compound, space group, system, method, remark, isotropic ⁶⁷Zn hyperfine coupling a [MHz], axial ⁶⁷Zn hyperfine coupling b (A∥ = a + 2b) [MHz]
zincite (ZnO), -, "Zn monovacancy neighboring an Al-on-Zn substitution (V(Zn)–Al(Zn)), charge +1, spin 1, about Cs symmetry, nucleus: Zn with 4 O at 1.93 to 2.01 Å, 2.01 Å from the atom with the most spin, mean of 2 alike", PBEsol on HSE06 geometries, the isotropic part lacks core polarization, -7.42, 1.10
diamond cubic Si, Fd-3m, "Zn on Si's site next to interstitial Fe, charge -1, spin 3/2, about C3v symmetry, nucleus: Zn with 4 Si at 2.29 to 2.42 Å and 1 Fe at 2.46 Å, part of the defect, 2.46 Å from the atom with the most spin", PBEsol on HSE06 geometries, the isotropic part lacks core polarization, 0.51, -0.57
InGaZnO4, P2/m, "W on In's site next to a vacancy of In, Ga and Zn ordered in rows, charge +1, spin 1/2, on the In site with 6 O at a mean 2.19 Å and the In site with 6 O at a mean 2.19 Å, about C1 symmetry, nucleus: Zn with 5 O at 1.97 to 2.20 Å, 2.02 Å from the atom with the most spin", r2SCAN on HSE06 geometries, the isotropic part lacks core polarization, -26.8, 4.03
cubic In₂O₃, -, "Zn-on-In substitution (Zn(In)), charge +1, spin 1, on the In site with 6 O at a mean 2.19 Å, about C2 symmetry, nucleus: Zn with 4 O at 1.97 to 2.11 Å, part of the defect, 2.6 Å from the atom with the most spin", HSE06, "a lower, rearranged state exists; the isotropic part lacks core polarization", -20.7, -0.67